Simulation summary

Compound & Case & Method & Remark & Result \\
\hline
CCO/Rh(100) & - & rev-vdW-DF2 & this method missed its lab check & formation energy referenced to gas-phase CH$_{4}$, H$_{2}$O and H$_{2}$ 2.35 eV \\
near-interface O interstitial at Al$_{2}$SiO$_{5}$ on GaN(0001) & 4.6 Å into the amorphous Al2SiO5 from interface 2, the N face, (000-1), of GaN against Al2SiO5, bonded to 2 Al + 1 O at charge 0, bonded to 2 Al at charge -2, Fermi level at the VBM of GaN, against O2 molecules & HSE & one site in one model; its depth differs with its charge; not checked against measurements & E$_{form}$(q = -1) 2.52 eV \\
phosphorus in place of silicon close to where SiO$_{2}$ meets the polar surfaces of the 4H polytype of SiC & 2.3 Å into the amorphous SiO2 from interface 2, the C face, (000-1), of 4H-SiC against SiO2, at a site bonded to 1 C + 3 O, Fermi level at the VBM of 4H-SiC, against black P and Si & HSE & one site in one model; not checked against measurements & E$_{form}$(q = 0) 4.43 eV; E$_{form}$(q = -1) 6.66 eV \\
Ti(CH3NCH2)(N(CH3)2) adsorbed on Al-terminated Al3Ti(110) precovered with 8.6 C per nm² & 1.4 nm² of surface per periodic cell & optB88-vdW//rev-vdW-DF2 & the same calculation in rev-vdW-DF2 missed its lab check on clean surfaces; the surface itself rearranges; the layer rearranges into a higher form than its reference, and a lower one may exist; the layer has a lower arrangement that the search missed; may include a further rebuilding of the surface & formation energy referenced to solid Ti and gas-phase CH$_{4}$, NH$_{3}$ and H$_{2}$ 0.25 eV \\